DFT (r2SCAN) run on Na2CrO3 in Fddd, no. 70 finished: cell volume per atom = 10 Å^3/atom
DFT (r2SCAN) run on NaRh3B2 in P6/mmm, no. 191 finished: cell volume per atom = 13 Å^3/atom